DFT results

Q: What does Boltzmann equation in PET-MAD, on a structure that the potential relaxed and DFT didn't give for zircon-type lutetium orthovanadate (I41/amd) (temperature: 300, grain: 20)?
A: The orientationally averaged lattice thermal conductivity κ_lat with grain-boundary scattering (d = 20 nm, T = 300 K, ML potential, BTE) is 3.22 W m⁻¹ K⁻¹.

Q: What does hybrid DFT (HSE06) give for barium ditelluride (I4/mcm)?
A: The magnetic moment per atom is 0.00 Bohr magnetons per atom.

Task: estimate the DFT (r2SCAN) result for AlRhY (Pnma).
Answer: enthalpy of formation -0.96 eV atom⁻¹

Q: What does MPB, on r2SCAN with the gap of HSE06 give for foordite tin niobate?
A: The shortest wavelength with anomalous dispersion in a waveguide is 836 nm.

Q: What does hybrid DFT (HSE06) give for CaLa4Si3O13 (P63)?
A: The calculated smallest valence-to-conduction band separation at the same k-point is 6.49 eV and the calculated band-gap energy (incl. SOC) is 6.49 eV.

Q: What does DFT (r2SCAN) give for Al3Cu7Pr2 (P2/m) (remark: 4f moments left out)?
A: The magnetic moment per atom is 0.00 Bohr magnetons per atom.

Task: estimate the Boltzmann transport at a constant relaxation time (r2SCAN's bands fitted to HSE06's, with spin-orbit coupling) result for In2BaSb4 (Pnma) (temperature: 600, bands: hse06, doping: 19).
Answer: Seebeck coefficient at 600 K and a hole concentration of 10¹⁹ cm⁻³ in the constant relaxation time approximation 264 μV/K, transport effective mass at a hole density of 10¹⁹ cm⁻³ and 600 K 0.55 m0, p-type complexity factor Nv*K* at 600 K and p = 10¹⁹ cm⁻³ 0.6, (S²σ)_max for hole doping (CRTA, τ = 10 fs, T = 600 K) 6.5 μW/(cm K²), maximum p-type power factor along the best axis at 600 K (τ = 10 fs) 20.8 μW/(cm K²) and p-type PF_best/PF_worst at 600 K and the optimal doping for the best axis 25.9

Task: estimate the HSEsol result for CuPt-ordered GaInAs2.
Answer: electronic dielectric constant 11.77, frequency of the lowest-lying optic mode at the zone centre 53 cm⁻¹ and top of the phonon spectrum at Γ with the LO–TO correction applied 277 cm⁻¹

Q: What does derived from AMSET without the carriers' screening of phonons (r2SCAN's bands fitted to HSE06's, with spin-orbit coupling), and from the phonons' Boltzmann equation (r2SCAN) give for MoSc2O6 (P42/mnm)?
A: The figure of merit zT at 900 K and optimal electron doping, with κl scaled from its 300 K value is 0.074.

Task: estimate the DD-r2SCANH with spin-orbit coupling result for AlGaTe2 (P-6m2).
Answer: calculated energy gap 1.60 eV

Task: estimate the r2SCAN+rVV10 result for GaInAg2Te2Se2 (C2).
Answer: lattice thermal conductivity along the a axis at 300 K from the Boltzmann transport equation with r2SCAN 0.63 W m⁻¹ K⁻¹, component of the lattice thermal conductivity tensor along b at 300 K (DFT-r2SCAN, BTE) 0.48 W m⁻¹ K⁻¹, lattice thermal conductivity κL in the c direction at 300 K from the phonon BTE with the r2SCAN functional 0.57 W m⁻¹ K⁻¹, κ-weighted median phonon MFP (r2SCAN, BTE, 300 K) 5.4 nm, r2SCAN-BTE orientationally averaged lattice thermal conductivity at 300 K in the isotopically pure limit 0.57 W m⁻¹ K⁻¹ and fractional four-phonon contribution to the inverse lifetime of heat-carrying phonons at 300 K from Boltzmann transport theory at the r2SCAN level 32.5 %

Task: estimate the DFT (r2SCAN) result for ZnRu3Si2 (P4/mmm).
Answer: rigidity modulus 109 GPa and modulus of elasticity 285 GPa